Computed values

- GeLaPd3 (space group Cmcm, orthorhombic): r²SCAN (remark: metallic, and in good metals electrons carry most of the heat) K/G 3.71, longitudinal sound velocity 4.24 km s⁻¹, sound velocity v_T (shear mode) 1.89 km s⁻¹, mean sound velocity v_m 2.13 km s⁻¹, Debye temperature θ_D 236 K, κ_ph,min 0.62 W/(m K)
- Ni2Sn2TiZr (space group Pm, monoclinic): r²SCAN K/G 1.72, longitudinal sound velocity 5.61 km s⁻¹, sound velocity v_T (shear mode) 3.21 km s⁻¹, mean sound velocity v_m 3.56 km s⁻¹, Debye temperature θ_D 404 K, κ_ph,min 0.97 W/(m K)
- C12H12F12 (space group P-1): r2SCAN+rVV10 K/G 2.22, longitudinal sound velocity 3.29 km s⁻¹, sound velocity v_T (shear mode) 1.74 km s⁻¹, mean sound velocity v_m 1.95 km s⁻¹, Debye temperature θ_D 278 K, κ_ph,min 0.87 W/(m K)
- GaNiTa4 (space group I422, tetragonal): r²SCAN (remark: metallic, and in good metals electrons carry most of the heat) K/G 2.40, longitudinal sound velocity 4.78 km s⁻¹, sound velocity v_T (shear mode) 2.47 km s⁻¹, mean sound velocity v_m 2.77 km s⁻¹, Debye temperature θ_D 326 K, κ_ph,min 0.85 W/(m K)
- atacamite ClCu2H3O3: r²SCAN K/G 2.98, longitudinal sound velocity 5.29 km s⁻¹, sound velocity v_T (shear mode) 2.55 km s⁻¹, mean sound velocity v_m 2.86 km s⁻¹, Debye temperature θ_D 390 K, κ_ph,min 1.2 W/(m K)
- AsScTi (space group P4/nmm, tetragonal): r²SCAN (remark: metallic, and in good metals electrons carry most of the heat) K/G 1.67, longitudinal sound velocity 6.31 km s⁻¹, sound velocity v_T (shear mode) 3.64 km s⁻¹, mean sound velocity v_m 4.04 km s⁻¹, Debye temperature θ_D 461 K, κ_ph,min 1.1 W/(m K)
- As2MoSc6 (space group P-62m, hexagonal): r²SCAN (remark: metallic, and in good metals electrons carry most of the heat) K/G 1.79, longitudinal sound velocity 5.67 km s⁻¹, sound velocity v_T (shear mode) 3.21 km s⁻¹, mean sound velocity v_m 3.57 km s⁻¹, Debye temperature θ_D 387 K, κ_ph,min 0.89 W/(m K)
- Bi2O6PtZn (space group P21/c, monoclinic): r²SCAN K/G 2.34, longitudinal sound velocity 4.13 km s⁻¹, sound velocity v_T (shear mode) 2.16 km s⁻¹, mean sound velocity v_m 2.41 km s⁻¹, Debye temperature θ_D 308 K, κ_ph,min 0.86 W/(m K)
- NbO12P3Zr (space group R3c, rhombohedral): r²SCAN K/G 2.39, longitudinal sound velocity 6.91 km s⁻¹, sound velocity v_T (shear mode) 3.58 km s⁻¹, mean sound velocity v_m 4.01 km s⁻¹, Debye temperature θ_D 486 K, κ_ph,min 1.3 W/(m K)
- GeO4Sr2 (space group Pna21, orthorhombic): r²SCAN K/G 1.89, longitudinal sound velocity 5.39 km s⁻¹, sound velocity v_T (shear mode) 3.00 km s⁻¹, mean sound velocity v_m 3.34 km s⁻¹, Debye temperature θ_D 404 K, κ_ph,min 1.0 W/(m K)
- In4Rh3Ru (space group P4/mmm, tetragonal): r²SCAN (remark: metallic, and in good metals electrons carry most of the heat) K/G 2.27, longitudinal sound velocity 5.02 km s⁻¹, sound velocity v_T (shear mode) 2.64 km s⁻¹, mean sound velocity v_m 2.96 km s⁻¹, Debye temperature θ_D 346 K, κ_ph,min 0.89 W/(m K)
- Cu2SeSiTe2 (space group Cmc21, orthorhombic): r²SCAN K/G 2.15, longitudinal sound velocity 4.21 km s⁻¹, sound velocity v_T (shear mode) 2.26 km s⁻¹, mean sound velocity v_m 2.52 km s⁻¹, Debye temperature θ_D 260 K, κ_ph,min 0.58 W/(m K)
- Ba2FLa3O12Si3 (space group P63/m, hexagonal): r²SCAN K/G 2.19, longitudinal sound velocity 5.78 km s⁻¹, sound velocity v_T (shear mode) 3.08 km s⁻¹, mean sound velocity v_m 3.44 km s⁻¹, Debye temperature θ_D 414 K, κ_ph,min 1.1 W/(m K)
- SrRhAlSi2 (space group I-4m2): r²SCAN (remark: metallic, and in good metals electrons carry most of the heat) K/G 1.62, longitudinal sound velocity 6.06 km s⁻¹, sound velocity v_T (shear mode) 3.53 km s⁻¹, mean sound velocity v_m 3.92 km s⁻¹, Debye temperature θ_D 444 K, κ_ph,min 1.1 W/(m K)
- Ca3Ga2P4 (space group C2/c, monoclinic): r²SCAN K/G 1.64, longitudinal sound velocity 5.88 km s⁻¹, sound velocity v_T (shear mode) 3.41 km s⁻¹, mean sound velocity v_m 3.79 km s⁻¹, Debye temperature θ_D 401 K, κ_ph,min 0.89 W/(m K)
- Mo3Ta4V (space group Pmmm, orthorhombic): r²SCAN (remark: metallic, and in good metals electrons carry most of the heat) K/G 2.78, longitudinal sound velocity 4.85 km s⁻¹, sound velocity v_T (shear mode) 2.39 km s⁻¹, mean sound velocity v_m 2.69 km s⁻¹, Debye temperature θ_D 314 K, κ_ph,min 0.83 W/(m K)